DFT results

r2SCAN run on MAX-phase Ta2GaC finished: CIE 1976 lightness = 73, a* coordinate in CIELAB color space = 2, b* value = -1, C* = 3
r2SCAN run on ordered VW2.5Mo2.5 (#12) finished: CIE 1976 lightness = 80, a* coordinate in CIELAB color space = 2, b* value = 0.00, C* = 2
r2SCAN run on FeRh4PdGa2 (#123) finished: CIE 1976 lightness = 81, a* coordinate in CIELAB color space = -1, b* value = 0.00, C* = 1
r2SCAN run on La8AuGa2 (#12) finished: CIE 1976 lightness = 84, a* coordinate in CIELAB color space = 0.00, b* value = 0.00, C* = 0.00
r2SCAN run on Pd4Sn (#43) finished: CIE 1976 lightness = 81, a* coordinate in CIELAB color space = 0.00, b* value = 5, C* = 5
r2SCAN run on Sc6Rh2Ga (#71) finished: CIE 1976 lightness = 78, a* coordinate in CIELAB color space = 0.00, b* value = 5, C* = 5
r2SCAN run on Y2PdAl6Si4 (#166) finished: CIE 1976 lightness = 77, a* coordinate in CIELAB color space = 1, b* value = 5, C* = 5
r2SCAN run on Sr2AgAu4Zn3 (#115) finished: CIE 1976 lightness = 88, a* coordinate in CIELAB color space = -3, b* value = 1, C* = 3
r2SCAN run on SrRh5As2 (#71) finished: CIE 1976 lightness = 80, a* coordinate in CIELAB color space = -1, b* value = 3, C* = 3
r2SCAN run on RhZn6 (#65) finished: CIE 1976 lightness = 75, a* coordinate in CIELAB color space = 2, b* value = -3, C* = 3
r2SCAN run on ZrRuZn2 (Pmmn) finished: CIE 1976 lightness = 79, a* coordinate in CIELAB color space = 1, b* value = 1, C* = 2
r²SCAN+rVV10 run on B2 CeTe finished: CIE 1976 lightness = 60, a* coordinate in CIELAB color space = -3, b* value = -5, C* = 6
r2SCAN run on Mo2Rh9Zn (P4/mmm) finished: CIE 1976 lightness = 89, a* coordinate in CIELAB color space = -2, b* value = 1, C* = 2
r2SCAN run on Y2ScSnC (#123) finished: CIE 1976 lightness = 72, a* coordinate in CIELAB color space = 1, b* value = 2, C* = 2
r2SCAN run on CaY2CuAu2In3 (#38) finished: CIE 1976 lightness = 80, a* coordinate in CIELAB color space = 5, b* value = 9, C* = 10
r2SCAN run on GdScZn4 (P6/mmm) finished: CIE 1976 lightness = 75, a* coordinate in CIELAB color space = 4, b* value = 5, C* = 7
r2SCAN run on Li13Si4 (#55) finished: CIE 1976 lightness = 71, a* coordinate in CIELAB color space = -6, b* value = 0.00, C* = 6
r²SCAN+rVV10 run on Ce2AmBi3 (P-3m1) finished: CIE 1976 lightness = 68, a* coordinate in CIELAB color space = 0.00, b* value = 3, C* = 3
r2SCAN run on MgZr3Ti2 (#123) finished: CIE 1976 lightness = 82, a* coordinate in CIELAB color space = 0.00, b* value = 1, C* = 1
r2SCAN run on Ta5Mo3 (C2/m) finished: CIE 1976 lightness = 79, a* coordinate in CIELAB color space = 1, b* value = 1, C* = 2
r2SCAN run on ZrFeNiSi2 (#119) finished: CIE 1976 lightness = 74, a* coordinate in CIELAB color space = 0.00, b* value = 4, C* = 4
r2SCAN run on Mg2AgGaAl (#11) finished: CIE 1976 lightness = 88, a* coordinate in CIELAB color space = -2, b* value = -3, C* = 4
r2SCAN run on Ti2Ga3 (#43) finished: CIE 1976 lightness = 75, a* coordinate in CIELAB color space = 3, b* value = 2, C* = 4
r2SCAN run on Pt6AuIn (#123) finished: CIE 1976 lightness = 85, a* coordinate in CIELAB color space = -2, b* value = 5, C* = 6
r2SCAN run on La12Ir6In (#204) finished: CIE 1976 lightness = 78, a* coordinate in CIELAB color space = 2, b* value = 5, C* = 5
r2SCAN run on YSc2MgCu4 (#166) finished: CIE 1976 lightness = 76, a* coordinate in CIELAB color space = 3, b* value = 9, C* = 10
r2SCAN run on Ca3Ni2Ge4 (C2/m) finished: CIE 1976 lightness = 73, a* coordinate in CIELAB color space = 2, b* value = 7, C* = 8
r2SCAN run on Sc2Pt5Al (#55) finished: CIE 1976 lightness = 82, a* coordinate in CIELAB color space = -3, b* value = 3, C* = 4
r2SCAN run on Rh4Ge3As (#6) finished: CIE 1976 lightness = 77, a* coordinate in CIELAB color space = -2, b* value = 2, C* = 3
r2SCAN run on CaNiGa3 (Cmcm) finished: CIE 1976 lightness = 79, a* coordinate in CIELAB color space = 2, b* value = 5, C* = 6
r2SCAN run on NiPd4Zn5 (P4/mmm) finished: CIE 1976 lightness = 79, a* coordinate in CIELAB color space = 3, b* value = 5, C* = 6
r2SCAN run on Ho3Ir2Ge3 (#63) finished: CIE 1976 lightness = 70, a* coordinate in CIELAB color space = 6, b* value = -1, C* = 6